Compound  Symmetry  Theory  Spin polarisation in the vicinity of the Fermi level [%]  Maximum local spin moment [Bohr magnetons]
SnNb2MoS8  P3m1  r²SCAN+rVV10  -38.62  0.477